| formula | system | theory | remark | enthalpy at 298 K relative to the separated reactants [kJ/mol] |
|---|---|---|---|---|
| pre-reactive complex in the gas-phase reaction of TaI5 with (CH3)2NNH2 forming Ta(CH3N(CH3)NH)I4 and HI | singlet state | PBE0-D3(BJ)//ωB97X-D3(BJ) | not checked against measurements | -102.4 |
| product-side complex on the gas-phase ligand-exchange pathway from ZrCl4 + Ga(CH3)3 to Zr(CH3)Cl3 + Ga(CH3)2Cl | singlet state | PBE0-D3(BJ)//ωB97X-D3(BJ) | not checked against measurements | -47.8 |